{"formula": "Hf₂OsRh", "sg": "No. 225", "xc": "r2SCAN meta-GGA", "formation energy [eV/atom]": -0.84}
{"formula": "B₆VW₂", "sg": "No. 166", "xc": "r2SCAN meta-GGA", "shear modulus [GPa]": 243, "Young's modulus [GPa]": 582}
{"formula": "SrGeN2", "sg": "P21/c", "xc": "r2SCAN meta-GGA", "net magnetic moment [μB/atom]": 0.00}
{"formula": "InGa3Sb4", "sg": "P-43m", "case": "(331) surface", "xc": "r2SCAN+rVV10", "remark": "may be polar", "surface energy [J/m2]": 0.76}
{"formula": "FeZn₃", "sg": "No. 166", "xc": "r2SCAN meta-GGA", "density [g/cm³]": 7.98, "energy above competing phases [meV/atom]": 26, "cohesive energy [eV/atom]": 2.27, "states at Fermi level [per eV per atom]": 0.19}
{"formula": "MoTc6C", "sg": "R-3", "case": "spin-orbit: if heavy", "xc": "r2SCAN meta-GGA", "logarithmic mean energy of the phonons that couple in r2SCAN, with any correction for spin-orbit coupling [meV]": 16.5, "London penetration depth without defects in r2SCAN, with any correction for spin-orbit coupling [nm]": 68, "coherence length without defects in r2SCAN, with any correction for spin-orbit coupling [nm]": 6, "spread of the superconducting gap over the Fermi surface in r2SCAN, with any correction for spin-orbit coupling [%]": 14, "product of λ and the phonons' mean square energy in r2SCAN, with any correction for spin-orbit coupling [meV²]": 698}
{"formula": "PbS₃SeSr₃", "sg": "No. 123", "xc": "G₀W₀@r2SCAN, with spin-orbit coupling where it matters, averaged at 300 K, over all directions", "mean hole mass by G0W0 [mₑ]": 0.16}
{"formula": "FeGdNi₄ (110) surface", "sg": "No. 65", "xc": "r2SCAN meta-GGA", "surface energy [J/m2]": 1.98}
{"formula": "FeIr₃O₆", "sg": "No. 146", "xc": "r2SCAN+U", "bulk modulus [GPa]": 249}
{"formula": "NiSc₂Tc", "sg": "No. 225", "case": "spin-orbit: if heavy", "xc": "r2SCAN meta-GGA", "resistivity at 300 K of a square wire 8 nm wide in r2SCAN, with any correction for spin-orbit coupling [μΩ cm]": 16.0}
{"formula": "B₃N₃Sb₂Te₆Y₂ (0001) surface", "sg": "No. 143", "xc": "r2SCAN+rVV10", "surface energy [J/m2]": 0.18}
{"formula": "BHPd₃", "sg": "No. 161", "xc": "r2SCAN meta-GGA", "shear modulus [GPa]": 41, "Young's modulus [GPa]": 113}
{"formula": "OsSiTe (211̄) surface", "sg": "No. 14", "xc": "r2SCAN+rVV10", "work function [eV]": 4.74}
{"formula": "O₇STe₂", "sg": "No. 31", "case": "scheme: MBD, parts: layers", "xc": "HSE06+MBD (on r2SCAN+D4's structures)", "exfoliation energy in HSE06+MBD [meV/Å²]": 38.6}
{"formula": "F₈K₄Nb₃O₈Ta", "sg": "No. 13", "xc": "r2SCANh", "static dielectric constant": 81.5}
{"formula": "PoTe", "sg": "No. 164", "xc": "r2SCAN+rVV10", "theoretical least direct gap [eV]": 0.29}
{"formula": "As₄Ga₂SnZn", "sg": "No. 82", "xc": "HSE06 hybrid DFT", "formation energy [eV/atom]": -0.35}
{"formula": "Al₂Ge₃Os₃", "sg": "No. 118", "xc": "r2SCAN meta-GGA", "shear modulus [GPa]": 108, "Young's modulus [GPa]": 276}
{"formula": "B₂CS", "sg": "No. 122", "xc": "phonons at Γ and the response to a field (r2SCAN)", "static permittivity, as AMSET was given it": 8.9, "polar phonon's effective energy [meV]": 116}
{"formula": "As₂Pt₃Se₉", "sg": "No. 157", "case": "carriers: electrons", "xc": "HSE06 with spin-orbit coupling where it matters, over all directions", "mean electron effective mass [m_e]": 1.07}
{"formula": "Al2C", "sg": "R-3m", "xc": "r2SCAN meta-GGA", "formation energy [eV/atom]": 0.10}
{"formula": "CuMnTe₂", "sg": "No. 122", "xc": "r2SCAN meta-GGA", "largest atomic moment [μB]": 4.20, "magnetisation [T]": 0.42, "size of the spin polarisation at Fermi level [%]": 100, "lead of parallel spins over the best other order [meV per magnetic atom]": 74}
{"formula": "Bi₃Ho₈O₈Te", "sg": "No. 12", "xc": "r2SCAN meta-GGA", "bulk modulus [GPa]": 80}
{"formula": "Ba₂BiNbO₆", "sg": "No. 148", "xc": "HSE06 hybrid DFT", "volume [Å³/atom]": 15.6}